Simulation summary

Crystal & Space group & Case & Theory & Result & expt. \\
\hline
(11-20)-oriented As1 Hf1 Sb1 Zr1 surface & P-3m1, trigonal & slab thickness = 3.9 Å & PBEsol & E_vac − EF 4.64 eV & - \\
Cu1 Pd2 Sn1 & P4/mmm, tetragonal & - & r2SCAN+D3(BJ) & DOS near EF (about ±0.4 eV) 0.449 states/eV per atom & - \\
Pt1 S1 & P42/m, tetragonal & tantalum dopant on a platinum site (site 1 of 3), 1 of 16 replaced & HSE06 & computed widest gap in the density of states around EF 0.872 eV; computed E_gap (HOMO-LUMO) 0.000 eV & undoped Pt1 S1 (tetragonal, B17, P42/mmc): optical gap = 0.8 eV (polycrystal) \\
Ce4 N2 Se3 & C2/c, monoclinic & - & PBEsol & net magnetic moment μ 0.37 μ_B/atom & - \\